compound & system & functional & remark & ¹⁷O C_Q [MHz] & quadrupole asymmetry parameter η \\
\hline
low-density a-InGaZnO₄ model with ρ = 5.24 g·cm⁻³ & O atom (neighbours Zn at 1.87 Å (which has 3 O), Zn at 1.98 Å (4 O), Zn at 2.08 Å (4 O), In at 2.20 Å (3 O); 2.55 Å from the defect) at an O vacancy (charge 0; the missing O was bonded to 3 In and 1 Zn; nearest metals In at 1.5 Å, In at 2.0 Å, Zn at 2.8 Å, In at 2.8 Å and In at 3.3 Å) & HSE06 on r2SCAN geometries & such values missed their lab check; a learned potential made the glass & -2.31 & 0.79 \\